DFT (r2SCAN) predicts that Nb at the Ga position (NbGa) in L12 Fe<sub>3</sub>Ga (1 in every 8 substituted) has a lattice parameter a of 3.652 Å, a mean dopant–neighbour distance over the 12 closest atoms of 2.638 Å and a relative variation of the volume per atom of 1.066 %.
DFT (r2SCAN) gives Y<sub>4</sub>AuAl<sub>3</sub> (P4/mmm) a lattice parameter a of 3.606 Å, a c of 14.41 Å, a calculated density of 5.613 g cm⁻³, an average nearest-neighbour interatomic distance of 3.110 Å and a smallest interatomic separation of 3.099 Å.